Simulation summary

free-standing ($\bar{1}$11) slab of monoclinic (P21/c) HfO$_{2}$ with 6 cation layers, bare, doped with 2 La for Hf and 1 O vacancy per 44 Å² cell, dopants in the outermost cation layer | r²SCAN on r²SCAN+rVV10 geometries (remark: the same calculation in r2SCAN+rVV10 missed its lab check) | segregation energy E$_{seg}$ relative to the centre of the film (negative if favourable): -1.640 eV per La